formula & symmetry & method & highest phonon at Γ without the LO shift by r2SCAN [cm⁻¹] & top of the phonon spectrum by r2SCAN [cm⁻¹] \\
\hline
Ta5Nb4Ni28 & C2/m & r2SCAN, harmonic & 260 & 267 \\